DFT results

La3Cd2As6 [C2/m, no. 12], r2SCAN-relaxed structure, b < c < a by r2SCAN meta-GGA → mean Fermi velocity 12.6 ×10⁵ m/s